Compound; Space group; Theory; Remark; Result
perovskite RhBiO3; -; r²SCAN; -; average volume per atom 12.2 Å³/atom
molybdenum technetium oxide (Mo3TcO11); #8; r²SCAN+U; -; ferromagnetic stabilization energy relative to the lowest competing magnetic order -166 meV per magnetic atom
nickel hafnium oxide (Ni2HfO4); #13; r²SCAN+U; the magnetic order is undecided; "maximum on-site magnetic moment 1.66 μB; magnetization 0.13 T; ferromagnetic stabilization energy relative to the lowest competing magnetic order -88 meV per magnetic atom"
LaCr3 intermetallic; #129; r²SCAN; the magnetic order is undecided; "maximum on-site magnetic moment 3.42 μB; magnetization 0.08 T; abs((N_↑ − N_↓)/(N_↑ + N_↓)) at EF 44 %"